First-principles data

At the HSE06 level, neutral H in an interstitial position (H_{i}) in SrAg4In8 (space group C2/m) (26 atoms per supercell, pure elements as reference) (remark: doubtful: it includes the strain energy of another functional's geometry) shows an E_f of 0.81 eV.
According to rev-vdW-DF2, a neutral Se vacancy defect (VSe) (site 4 of 4) in Sn2PtS2Se4 (space group P3m1) (36 atoms per supercell, pure elements as reference) (remark: doubtful: it includes the strain energy of another functional's geometry) has an E_f of 1.00 eV.
According to r²SCAN+SOC, a neutral Cu vacancy defect (VCu) (8-fold site) in MgLa2Cu3Zn4 (space group P-4m2) (30 atoms per supercell, pure elements as reference) (remark: doubtful: it includes the strain energy of another functional's geometry) has an E_f of 0.78 eV.
At the PBEsol level, a neutral Ca vacancy defect (VCa) in Ca2Rh3As (space group R-3m) (24 atoms per supercell, pure elements as reference) shows an E_f of 2.49 eV.
At the optB88-vdW level, a neutral Te vacancy defect (VTe) (site 3 of 5) in Pb4Sn3Se2Te5 (space group Cm) (42 atoms per supercell, pure elements as reference) (remark: doubtful: it includes the strain energy of another functional's geometry) shows an E_f of 2.02 eV.
According to PBEsol, a neutral Y vacancy defect (VY) (next to 6 Sb) in Y4Sb3Bi (space group Pm-3m) (32 atoms per supercell, pure elements as reference) has an E_f of 4.86 eV.
At the PET-OMat-S (machine-learned potential) level, a neutral Sb-on-Se antisite in Sc6Sb3AsSe2 (space group C2/m) (36-atom cell, from the pure elements) shows an E_f of 1.45 eV.
According to HSE06, a neutral Hf vacancy defect (VHf) in HfNi7As2 (space group I4/mmm) (50 atoms per supercell, pure elements as reference) (remark: doubtful: it includes the strain energy of another functional's geometry) has an E_f of 3.69 eV.
According to HSE06, a neutral vanadium antisite on the W site (site 2 of 2) in V2W3N5 (space group P-6m2) (40 atoms per supercell, pure elements as reference) (remark: doubtful: it includes the strain energy of another functional's geometry) has an E_f of -2.85 eV.
At the LDA level, a neutral Pt vacancy defect (VPt) in Nb2PtGa3 (space group P63/mmc) (36 atoms per supercell, pure elements as reference) (remark: doubtful: it includes the strain energy of another functional's geometry) shows an E_f of 2.46 eV.
According to PET-OMat-S (machine-learned potential), a neutral Co vacancy defect (VCo) in TaIrCo4 (space group F-43m) (24 atoms per supercell, pure elements as reference) has an E_f of 1.19 eV.
According to HSE06, neutral O in an interstitial position (O_{i}) in Hg3SeTe2 (space group P3m1) (36 atoms per supercell, pure elements as reference) (remark: doubtful: it includes the strain energy of another functional's geometry) has an E_f of 0.25 eV.
According to rev-vdW-DF2, a neutral native W interstitial (W_{i}) in W4C3 (space group R-3m) (supercell size: 28 atoms, chemical potential limit: C-rich) (remark: doubtful: it includes the strain energy of another functional's geometry) has an E_f of 10.29 eV.
At the PBEsol level, a neutral Al-on-P antisite in Al4PAs3 (space group I-42m) (64-atom cell, from the pure elements) shows an E_f of 4.22 eV.
According to LDA, a neutral Pt vacancy defect (VPt) in LiPtIn2 (space group Fm-3m) (32 atoms per supercell, pure elements as reference) (remark: doubtful: it includes the strain energy of another functional's geometry) has an E_f of 2.31 eV.
At the r2SCAN level, a neutral Sr vacancy defect (VSr) in SrAl2S4 (space group Cccm) (28 atoms per supercell, pure elements as reference) shows an E_f of 8.52 eV.
According to PET-OMat-S (machine-learned potential), a neutral Mo vacancy defect (VMo) (site 2 of 3) in a sheet of NbMo3S8 (36 atoms per supercell, pure elements as reference) has an E_f of 6.77 eV.
At the r2SCAN level, a neutral Al interstitial in CaRhAl11 (space group P-1) (26-atom cell, from the pure elements) (remark: doubtful) shows an E_f of 2.65 eV.
According to MACE-MPA-0 (machine-learned potential), a neutral Sn antisite on the Pd site (SnPd) (site 1 of 3) in Sr2Pd4Sn3As (space group P-4m2) (30 atoms per supercell, pure elements as reference) has an E_f of 0.96 eV.
At the PBEsol level, neutral H in an interstitial position (H_{i}) in Na4TiO4 (space group P-1) (36 atoms per supercell, pure elements as reference) shows an E_f of 1.43 eV.
According to r2SCAN, a neutral Al antisite on the Pt site (AlPt) in Co2PtNiAl4 (space group R-3m) (32 atoms per supercell, pure elements as reference) has an E_f of 2.87 eV.
At the MACE-MPA-0 (machine-learned potential) level, a neutral In antisite on the Au site (InAu) in ScAuIn5 (space group P4/mmm) (28 atoms per supercell, pure elements as reference) (remark: doubtful: it relaxed to a cell whose proportions differ from the given one's by over 8%) shows an E_f of 1.29 eV.
According to optB86b-vdW, a neutral P vacancy defect (VP) (site 1 of 3) in Y2RuNi3P4 (space group P-4m2) (30 atoms per supercell, pure elements as reference) (remark: doubtful: it includes the strain energy of another functional's geometry) has an E_f of 0.93 eV.
At the MACE-MPA-0 (machine-learned potential) level, a neutral In vacancy defect (VIn) (site 2 of 2) in ScInO3 (space group R3) (40 atoms per supercell, pure elements as reference) shows an E_f of 6.21 eV.
According to PBEsol, a neutral Au vacancy in BaScAuS3 (space group P21/m) (48-atom cell, from the pure elements) has an E_f of -0.11 eV.
At the rev-vdW-DF2 level, a neutral native S interstitial (S_{i}) in Mo4S5Te3 (space group Pm) (24 atoms per supercell, pure elements as reference) (remark: doubtful: it includes the strain energy of another functional's geometry) shows an E_f of 0.68 eV.
At the HSE06 level, a neutral Ga vacancy defect (VGa) (site 3 of 4) in Ga4Al4P7As (space group P1) (32 atoms per supercell, pure elements as reference) (remark: doubtful: it includes the strain energy of another functional's geometry) shows an E_f of 5.42 eV.
At the r2SCAN level, a neutral Pd antisite on the Se site (PdSe) (3-fold site) in a sheet of Pd2Se3 (supercell size: 20 atoms, chemical potential limit: Pd-rich) shows an E_f of 1.39 eV.
According to MACE-MPA-0 (machine-learned potential), a neutral native Zn interstitial (Zn_{i}) in Zn7SSe6 (space group Imm2) (28 atoms per supercell, pure elements as reference) has an E_f of 2.31 eV.
At the LDA level, a neutral As vacancy defect (VAs) (site 1 of 5) in Ga6As5Sb (space group P3m1) (36 atoms per supercell, pure elements as reference) (remark: doubtful: it includes the strain energy of another functional's geometry) shows an E_f of 2.73 eV.
At the OFR2 level, a neutral Ir-on-Au antisite in V6IrAu (space group Pm-3) (32-atom cell, from the pure elements) (remark: doubtful: it includes the strain energy of another functional's geometry) shows an E_f of -1.88 eV.
At the GAM level, neutral C in an interstitial position (C_{i}) in MoCo2Al (space group P4/mmm) (32 atoms per supercell, pure elements as reference) (remark: doubtful: it includes the strain energy of another functional's geometry) shows an E_f of 1.47 eV.